Computed values

Cr3 O8 Os1 (Pmmm)
functional: DFT-r2SCAN
calculated density: 6.64 g/cm3
cohesive energy of the solid: 5.35 eV per atom
DOS at the Fermi level: 0.38 per eV per atom

Ag2 B4 O7 (P-6)
functional: r2SCAN+rVV10
calculated density: 4.82 g/cm3
signed distance to the hull of all other phases (positive above): 57 meV atom⁻¹
cohesive energy of the solid: 5.97 eV per atom